Simulation summary

Calculations on LiMgFeO₃ in Imm2 (uniaxial strain ε = +1.5% along [001]) with LDA+U yield a net magnetic moment μ of 0.0 μB/atom. With HSE06+D3(BJ), we obtain for C2H6Cd in P21/c (at 2 GPa) a calculated direct band gap of 5.033 eV.